Simulation summary

Y2PdAuGa4 [Amm2] | r2SCAN | size of the Au NMR quadrupolar coupling CQ: 107 MHz | frequency of the uppermost Au NQR line: 54.7 MHz
Rb3NaAu2Sb2 [Pm] | r2SCAN+rVV10 | size of the Au NMR quadrupolar coupling CQ: 642 MHz | frequency of the uppermost Au NQR line: 322 MHz
HfAu [P4/nmm] | r2SCAN | size of the Au NMR quadrupolar coupling CQ: 236 MHz | frequency of the uppermost Au NQR line: 118 MHz
LaAuZnAl2 [I-4m2] | r2SCAN | size of the Au NMR quadrupolar coupling CQ: 150 MHz | frequency of the uppermost Au NQR line: 74.9 MHz
LaAuZn3 [Cmcm] | r2SCAN | size of the Au NMR quadrupolar coupling CQ: 187 MHz | frequency of the uppermost Au NQR line: 96.1 MHz
Sc2Pd8Au [C2/m] | r2SCAN | size of the Au NMR quadrupolar coupling CQ: 50.0 MHz | frequency of the uppermost Au NQR line: 28.4 MHz
Sr2PdAuGa4 [Amm2] | r2SCAN | size of the Au NMR quadrupolar coupling CQ: 179 MHz | frequency of the uppermost Au NQR line: 103 MHz
La2HfPt4Si3 [P-4m2] | r2SCAN | size of the Hf NMR quadrupolar coupling CQ: 1520 MHz | frequency of the uppermost Hf NQR line: 326 MHz
Ta2CuAu [Pmm2] | r2SCAN | size of the Au NMR quadrupolar coupling CQ: 124 MHz | frequency of the uppermost Au NQR line: 62.9 MHz
CaAu2ZnAl2 [P-3m1] | r2SCAN | size of the Au NMR quadrupolar coupling CQ: 157 MHz | frequency of the uppermost Au NQR line: 78.7 MHz
Cu2AuAl [I4/mmm] | r2SCAN | size of the Cu NMR quadrupolar coupling CQ: 0.583 MHz | frequency of the uppermost Cu NQR line: 0.292 MHz | gold electric field gradient (Vzz): -18.0 ×10²¹ V/m² | quadrupole asymmetry parameter for gold: 0.00
BaIrInSn [R3m] | r2SCAN | size of the Ir NMR quadrupolar coupling CQ: 387 MHz | frequency of the uppermost Ir NQR line: 194 MHz